Computed values

## Pb2MgMoO6 (C2/m)
WC results
remark: doubtful: it includes the strain energy of another functional's geometry
ΔEf: -1.92 eV/atom

## LaScO3 (P2/c)
SevenNet-0 (machine-learned potential) results
ΔEf: -3.42 eV/atom

## Rb2Li2HfTe4 (C2/m)
DFT-PBEsol results
ΔEf: -0.99 eV/atom

## CuSi2 (Fm-3m)
OFR2 results
ΔEf: 0.22 eV/atom

## Cd4AtI7 (Cm)
r2SCAN+rVV10 results
ΔEf: -0.95 eV/atom

## PbHgS2 (P4/mmm)
DFT-r2SCAN results
ΔEf: -0.35 eV/atom

## LaRuGa3 (I4mm)
PET-OMat-S (machine-learned potential) results
ΔEf: -0.46 eV/atom

## C14H10Al2Cl4O4 (P-1)
r2SCAN+D4 results
ΔEf: -0.68 eV/atom